DFT-PBEsol gives potassium-site calcium in K$_{2}$H$_{2}$FeOF$_{5}$ (C2/c) (1 in 8) a total spin magnetic moment of the cell of 19 μ_B and a largest local spin magnetic moment μ$_{spin}$ of 3.920 μ_B.

hybrid DFT (HSE06) gives Al$_{11}$NaN$_{12}$ (P1) (close pair) (remark: doubtful: the run may have ended in a false, metastable or unconverged electronic or spin state) a total spin magnetic moment of the cell of 2 μ_B.

PBEsol+U gives oxygen-site nitrogen (site 8 of 8) in TiHfSi$_{2}$O$_{8}$ (Pm) (1 in 32) a total spin magnetic moment of the cell of 1 μ_B and a largest local spin magnetic moment μ$_{spin}$ of 0.668 μ_B.

LAK predicts that potassium-site strontium (6-fold site) in ReK$_{3}$H$_{6}$ (Fm$\bar{3}$m) (1 in 12) has a total spin magnetic moment of the cell of 7 μ_B and a largest local spin magnetic moment μ$_{spin}$ of 2.093 μ_B.

r2SCAN+D3(BJ) predicts that a neutral silver monovacancy in BiAgSBr$_{2}$ (Cmcm) (30-atom cell) (remark: doubtful: the moment doesn't fit the electron count, so bands are partly filled on this k-mesh) has a total spin magnetic moment of the cell of 0.543 μ_B and a largest local spin magnetic moment μ$_{spin}$ of 0.057 μ_B.

rVV10 gives a neutral antimony monovacancy in Al$_{7}$P$_{4}$Sb$_{3}$ (R3) (42-atom cell) a total spin magnetic moment of the cell of 0.999 μ_B and a largest local spin magnetic moment μ$_{spin}$ of 0.066 μ_B.

vdW-DF2 predicts that nitrogen-site carbon (site 3 of 3) in Ga$_{4}$N$_{3}$P (Pm) (1 in 12) (remark: doubtful) has a total spin magnetic moment of the cell of 0.259 μ_B and a largest local spin magnetic moment μ$_{spin}$ of 0.031 μ_B.

r2SCAN+D3(BJ) gives vanadium-site aluminum (4-fold site) in beta-V$_{2}$O$_{5}$ (1 in 8) a total spin magnetic moment of the cell of 2 μ_B and a largest local spin magnetic moment μ$_{spin}$ of 0.750 μ_B.

r2SCAN+D3(BJ) gives a neutral hafnium monovacancy (site 1 of 3) in TiHf$_{3}$S$_{2}$Se$_{6}$ (P3m1) (48-atom cell) (remark: doubtful: the moment doesn't fit the electron count, so bands are partly filled on this k-mesh) a total spin magnetic moment of the cell of 2.638 μ_B and a largest local spin magnetic moment μ$_{spin}$ of 0.348 μ_B.

DFT-PBEsol gives a neutral lutetium monovacancy in LuLaO$_{3}$ (P6$_{3}$/mmc) (30-atom cell) a total spin magnetic moment of the cell of 3 μ_B and a largest local spin magnetic moment μ$_{spin}$ of 0.291 μ_B.

DFT (r2SCAN) predicts that a neutral nitrogen monovacancy (next to 3 Al and 1 In) in Al$_{2}$InScN$_{4}$ (P3m1) (32-atom cell) (remark: doubtful) has a total spin magnetic moment of the cell of 0.218 μ_B and a largest local spin magnetic moment μ$_{spin}$ of 0.011 μ_B.

PBEsol+SOC gives a neutral bromine monovacancy (next to 3 Cd) in MnCdBr$_{4}$ (R$\bar{3}$m) (24-atom cell) (remark: doubtful: the moment doesn't fit the electron count, so bands are partly filled on this k-mesh) a total spin magnetic moment of the cell of 20.55 μ_B, a largest local spin magnetic moment μ$_{spin}$ of 4.424 μ_B and a magnitude of the largest atomic orbital magnetic moment of 0.010 μ_B.

r2SCAN+D3(BJ)-ATM gives a neutral cadmium monovacancy (site 4 of 6) in Cd$_{6}$STe$_{5}$ (P3m1) (36-atom cell) (remark: doubtful: the moment doesn't fit the electron count, so bands are partly filled on this k-mesh) a total spin magnetic moment of the cell of 1.109 μ_B and a largest local spin magnetic moment μ$_{spin}$ of 0.193 μ_B.

DFT (LDA) predicts that tin-site silver (site 1 of 2) in SnS$_{2}$ (R$\bar{3}$m) (1 in 12) (remark: doubtful) has a total spin magnetic moment of the cell of 0.000 μ_B and a largest local spin magnetic moment μ$_{spin}$ of 0.000 μ_B.

DFT (LDA) gives a neutral rubidium monovacancy in InHg$_{2}$RbTe$_{4}$ (I222) (32-atom cell) (remark: doubtful: the moment doesn't fit the electron count, so bands are partly filled on this k-mesh) a total spin magnetic moment of the cell of 0.743 μ_B and a largest local spin magnetic moment μ$_{spin}$ of 0.085 μ_B.

DFT-PBEsol predicts that a neutral indium monovacancy (site 3 of 4) in Al$_{3}$In$_{4}$P$_{5}$Sb$_{2}$ (Cm) (42-atom cell) (remark: doubtful) has a total spin magnetic moment of the cell of 0.361 μ_B and a largest local spin magnetic moment μ$_{spin}$ of 0.043 μ_B.